{"compound": "a-SiO2 slab with 4.1 surface OH per nm²", "system": "reaction O-H* + Ru(tmm)(CO)3 → O-Ru(CO)3(tmm·H)* (Ru(tmm)(CO)3 = tricarbonyl(trimethylenemethane)ruthenium) at a full inhibitor layer of butylphosphonic acid (bound by BuPO3H2 + OH* → PC4H10O3* + H2O; 3.4 per nm²), less one molecule per cell,, surface cell area 1.45 nm², p = 10 Pa", "method": "transition-state theory on ωB97M-V//r²SCAN+rVV10", "remark": "not checked against measurements; one patch of a glass that a learned potential made; the slab has a lower form; with estimated vibrations", "decadic logarithm of the rate coefficient in s⁻¹ for reaction out of the adsorbed state at 250 °C": -4.4}
{"compound": "amorphous Si3N4 with surface densities of 4.3 NH2 and 4.3 NH per nm²", "system": "reaction Mo(CO)6 → MoC6O6(NH2)* (in which the surface's Si-N bond parts, with what it took from the surface in brackets) at a full inhibitor layer of HCOOH (bound by HCOOH + NH2* → CHO2* + NH3; 4.3 per nm²), surface cell area 1.16 nm², p = 10 Pa", "method": "transition-state theory on HSE06-D3(BJ)//r²SCAN+rVV10", "remark": "not checked against measurements; its edge-sharing tetrahedra may be unusually reactive; one patch of a glass that a learned potential made; the slab has a lower form; with estimated vibrations", "decadic logarithm of the rate coefficient in s⁻¹ for reaction out of the adsorbed state at 250 °C": -3.1}
{"compound": "m-ZrO2(-111) hydroxylated with 4.5 bridging OH nm⁻²", "system": "reaction O-[C4H12NSi]* + HfCl4 → O-HfCl3* + [C4H12NSi]Cl* at a full inhibitor layer of bis(dimethylamino)dimethylsilane (bound by SiMe2(NMe2)2 + H* → SiC4H12N* + C2H7N; 2.3 per nm²), less one molecule per cell,, surface cell area 1.33 nm², p = 10 Pa", "method": "transition-state theory on optB88-vdW//r²SCAN+rVV10", "remark": "not checked against measurements; with estimated vibrations", "decadic logarithm of the rate coefficient in s⁻¹ for reaction out of the adsorbed state at 250 °C": -11.1}
{"compound": "a-Al2O3 slab with 7.2 surface OH per nm²", "system": "reaction MoCl5 → MoCl4* + Cl* at a full inhibitor layer of trichloro(propyl)silane (bound by Si(nPr)Cl3 + H* → SiC3H7Cl2* + HCl; 2.7 per nm²), surface cell area 1.11 nm², p = 10 Pa", "method": "transition-state theory on HSE06-D3(BJ)//r²SCAN+rVV10", "remark": "not checked against measurements; from a constrained structure, not a true saddle; one patch of a glass that a learned potential made; the slab has a lower form; with estimated vibrations", "decadic logarithm of the rate coefficient in s⁻¹ for reaction out of the adsorbed state at 400 °C": -2.4}
{"compound": "bare Ru(0001)", "system": "reaction Ta(NtBu)(NMe2)3 → Ta(NtBu)(NMe2)2* + NMe2* (Ta(NtBu)(NMe2)3 = (tert-butylimido)tris(dimethylamido)tantalum) at a full inhibitor layer of aniline (bound by aniline → C6H6N* + ½ H2; 1.9 per nm²), 1.57 nm² cell, gas at 10 Pa", "method": "transition-state theory on rev-vdW-DF2//r²SCAN+rVV10", "remark": "not checked against measurements; from a constrained structure, not a true saddle; with estimated vibrations", "decadic logarithm of the rate coefficient in s⁻¹ for reaction out of the adsorbed state at 250 °C": -3.5}
{"compound": "a-HfO2 slab with 6.7 surface OH per nm²", "system": "reaction [C2H5O]* + Ru(tmm)(CO)3 → [C2H5O]Ru(tmm)(CO)2* + CO (Ru(tmm)(CO)3 = tricarbonyl(trimethylenemethane)ruthenium) at a full inhibitor layer of ethanol (bound by EtOH + OH* → C2H5O* + H2O; 5.9 per nm²), less one molecule per cell,, surface cell area 1.19 nm², p = 10 Pa", "method": "transition-state theory on rev-vdW-DF2//r²SCAN+rVV10", "remark": "not checked against measurements; a higher saddle may lie on the way; from a constrained structure, not a true saddle; one patch of a glass that a learned potential made; the constraint may raise the top; with estimated vibrations", "decadic logarithm of the rate coefficient in s⁻¹ for reaction out of the adsorbed state at 250 °C": -19.6}
{"compound": "pristine Cu(111)", "system": "reaction HfCp(NMe2)3 → Hf(C5H5)(NMe2)2* + NMe2* (HfCp(NMe2)3 = (cyclopentadienyl)tris(dimethylamido)hafnium) at a full inhibitor layer of hexanethiol (bound by HexSH → C6H13S* + ½ H2; 6.1 per nm²), less one molecule per cell,, surface cell area 1.48 nm², p = 10 Pa", "method": "transition-state theory on optB88-vdW//r²SCAN+rVV10", "remark": "not checked against measurements; a lower path may exist; a surface atom is drawn up, over an unknown barrier; from a constrained structure, not a true saddle; the inhibitors move aside, over an unknown barrier; with estimated vibrations", "decadic logarithm of the rate coefficient in s⁻¹ for reaction out of the adsorbed state at 250 °C": -65.2}
{"compound": "pristine W(110)", "system": "reaction [C6H5N]H* + Mo(NMe2)4 → [C6H5N]Mo(NMe2)3* + HNMe2 (Mo(NMe2)4 = tetrakis(dimethylamido)molybdenum) at a full inhibitor layer of aniline (bound by aniline → C6H6N* + ½ H2; 2.0 per nm²), surface cell area 1.48 nm², p = 10 Pa", "method": "transition-state theory on rev-vdW-DF2//r²SCAN+rVV10", "remark": "not checked against measurements; with estimated vibrations", "decadic logarithm of the rate coefficient in s⁻¹ for reaction out of the adsorbed state at 250 °C": -1.4}
{"compound": "molybdenum (110) surface with an ordered (2×1) oxygen adlayer in three-fold hollows at half-monolayer coverage", "system": "reaction BuSH → SBu* + H* (by S-H scission, with the H going to the surface's O; BuSH = butanethiol), surface cell area 1.12 nm², p = 10 Pa", "method": "transition-state theory on rev-vdW-DF2//r²SCAN+rVV10", "remark": "this method missed its lab check on sticking probabilities", "decadic logarithm of the rate coefficient in s⁻¹ for reaction out of the adsorbed state at 250 °C": 11.1}